{"compound": "zincblende GaAs", "system": "gallium–boron complex (GaAs–BGa), charge +1, spin 1/2, about Cs symmetry, nucleus: As with 1 B at 2.14 Å and 3 Ga at 2.47 to 2.49 Å, 3.47 Å from the atom with the most spin, mean of 2 alike", "method": "HSE06 hybrid DFT", "remark": "probably depends on the cell's size", "CQ(⁷⁵As) [MHz]": 21.0, "quadrupolar asymmetry parameter ηQ": 0.13, "net unpaired spin inside the atomic Voronoi polyhedron [electrons]": 0.010, "l = 0 projected spin population in the atom's PAW sphere [electrons]": 0.001, "integrated p spin density inside the atomic PAW sphere [electrons]": 0.006}
{"compound": "wurtzite GaN", "space_group": "P63mc", "system": "As on N's site next to Be on Ga's site, charge 0, spin 1/2, about Cs symmetry, nucleus: As with 1 Be at 2.28 Å and 3 Ga at 2.29 to 2.30 Å, part of the defect and with the most spin", "method": "DD-PBE0 on HSE06 geometries", "CQ(⁷⁵As) [MHz]": 205, "net unpaired spin inside the atomic Voronoi polyhedron [electrons]": 0.447}
{"compound": "α-quartz SiO2", "system": "gallium–arsenic complex (GaSi–AsSi), charge -1, spin 1/2, about C1 symmetry, nucleus: As with 4 O at 1.69 to 1.88 Å, part of the defect and with the most spin", "method": "r2SCAN on HSE06 geometries", "remark": "this charge is never the stable one", "CQ(⁷⁵As) [MHz]": -127, "net unpaired spin inside the atomic Voronoi polyhedron [electrons]": 0.374}